DFT results

FeNi2 (Pnma) by DFT (r2SCAN) => atomic volume 11.0 Å³/atom
Co₂Hf₂Pt (P4/mbm) by DFT (r2SCAN) => D(EF) 0.62 per eV per atom
γ-In₂Se₃ (P6₁) by r2SCAN+rVV10 => valence-band separation Ev1 − Ev2 0.00 eV
AuLa₄PTe₂ (P2/m) by r2SCAN+rVV10 => plasma frequency ωp 2.09 eV, √⟨v_F²⟩ 2.63 ×10⁵ m/s, resistivity–mean free path product (ρλ) 32.4 ×10⁻¹⁶ Ω m², minimum plasma frequency 1.81 eV, ħω_p (max) 2.45 eV, best-axis ρλ 24.7 ×10⁻¹⁶ Ω m²
Br₂I₂In₂Pb (C2/m) by r2SCAN+rVV10 => atomic volume 37.3 Å³/atom
FeNO (I4/mmm) by DFT (r2SCAN) => N–N nearest-neighbor distance 1.14 Å, closest Fe–N contact distance 1.88 Å, closest Fe–O contact distance 2.10 Å
TmAl3C3 (P63/mmc) by DFT (r2SCAN) => average QTAIM charge of Tm 1.79 e, average QTAIM charge of Al 2.35 e, average QTAIM charge of C -2.94 e
ScPdSn (P-62m) by DFT (r2SCAN) => interband contribution to ε2 at 3 eV 11, interband contribution to ε2 at 5 eV 8.9
LaYNi2 (Pmc21) by DFT (r2SCAN) => La-site Vzz 7.85 ×10²¹ V/m², (Vxx − Vyy)/Vzz at the La site 0.04, La quadrupolar coupling constant CQ (absolute value) 39.1 MHz, highest NQR transition frequency for La 8.38 MHz, Y-site Vzz -5.66 ×10²¹ V/m², (Vxx − Vyy)/Vzz at the Y site 0.83
GeK₄SnZn₂ (Amm2) by DFT (r2SCAN) => Zn-site Vzz -13.3 ×10²¹ V/m², (Vxx − Vyy)/Vzz at the Zn site 0.26, Zn quadrupolar coupling constant CQ (absolute value) 39.3 MHz, highest NQR transition frequency for Zn 11.6 MHz, Sn-site Vzz -2.11 ×10²¹ V/m², (Vxx − Vyy)/Vzz at the Sn site 0.31
C4H6ClN3O5 (Pca21) by r2SCAN+rVV10 shifted to the HSE06 gap => static refractive index n(0) 1.70, ε∞ 2.90, optical constant n at 589 nm 1.74, birefringence in the long-wavelength limit 0.157, birefringence value (Δn) at λ = 589 nm 0.183, Abbe coefficient 28
BiCoInLa₂ (P4/mmm) by r2SCAN+rVV10 => unscreened plasma energy of the conduction electrons 3.59 eV, lowest principal unscreened plasma frequency 3.22 eV, ħω of the lowest plasmon 12.60 eV, absorptance averaged over the solar spectrum in the opaque limit 48 %, visible transmittance T_vis at a film thickness of 10 nm 22 %, hyperbolic window width 0.00 eV
NbAu4Zn (P4/mmm) by DFT (r2SCAN) => reflectance at 450 nm 53 %, reflectance at 550 nm 55 %, reflectance at 633 nm 62 %, reflectance at 650 nm 65 %
C4H8ClN (P21/c) by r2SCAN+rVV10 => me* 2.30 m_0
Li₃MnO₆Te (C2) by r2SCAN+U => calculated direct gap Eg^dir 2.05 eV, calculated Eg (with SOC) 2.04 eV
monoclinic O₄Pr₂SiTe by hybrid DFT (HSE06) (remark: 4f levels left out) => calculated direct gap Eg^dir 2.52 eV, calculated Eg (with SOC) 2.38 eV, calculated smallest same-k valence-to-conduction gap with SOC 2.38 eV
GeRuSm (Pnma) by DFT (r2SCAN) => closest Ru–Ge contact distance 2.50 Å, closest Sm–Ru contact distance 2.97 Å
Pb₂Rb₂Se₆U (C2/m) by r2SCAN+rVV10 => closest U–Se contact distance 2.69 Å, closest Pb–Se contact distance 3.02 Å, closest Rb–Se contact distance 3.41 Å
SrLa3Mn3CrO12 (R3) by r2SCAN+U => La 5d electron count per atom (filled states) 1.1, barycentre of the filled part of the La 5d band referenced to the valence band edge Ev -4.19 eV, La 4f electron count per atom (filled states) 0.2, barycentre of the filled part of the La 4f band referenced to the valence band edge Ev -3.26 eV, Mn 3d electron count per atom (filled states) 4.9, barycentre of the filled part of the Mn 3d band referenced to the valence band edge Ev -4.49 eV
CoO₆RhSr (P1) by r2SCAN+U => Co 3d electron count per atom (filled states) 6.9, barycentre of the filled part of the Co 3d band referenced to the valence band edge Ev -3.49 eV, Rh 4d electron count per atom (filled states) 6.5, barycentre of the filled part of the Rh 4d band referenced to the valence band edge Ev -4.44 eV, O 2p electron count per atom (filled states) 4.8, barycentre of the filled part of the O 2p band referenced to the valence band edge Ev -2.78 eV
FeSnOS (P4/nmm) by DFT (r2SCAN) => logarithmic volume derivative of the magnetic moment -0.09, incompressibility K 46.0 GPa
BaSb2F12 (P-1) by r2SCAN+rVV10 => C45 3.0 GPa, C46 -2.0 GPa, C56 -1.8 GPa
CTeY₃ (Cmcm) by DFT (r2SCAN) => C11 161 GPa, C12 39.1 GPa, C13 39.3 GPa, C22 89.6 GPa, C23 60.6 GPa, C33 159 GPa
Ba₂Te₇TiU (Pnma) by r2SCAN+rVV10 => U spin moment magnitude (with SOC) 2.12 μ_B, Ti spin moment magnitude (with SOC) 0.19 μ_B, net spin magnetisation including spin-orbit coupling 1.91 μB per formula unit